PSe (P21/c, monoclinic); r2SCAN+rVV10; compression modulus 14 GPa